Computed values

formula; symmetry; system; functional; remark; result
HP1-SiS₂; P2₁/c; +1.2% shear strain between [010] and [100]; BLYP+D3; doubtful; average electron effective mass 0.63 m_e
V2OF5; C2; -3.6% biaxial strain in the (001) plane; DFT-r2SCAN; doubtful: the run may have ended in a false, metastable or unconverged electronic or spin state; "average DOS within approximately ±0.2 eV of the Fermi level 0.427 states/eV per atom; strain energy per atom 5.730 meV per atom"